crystal  space group  method  formation energy [eV per atom]
Ba₂HfPbO₆  No. 123  PBE  -2.48
In₂AlAs₃  No. 119  r2SCAN  -0.46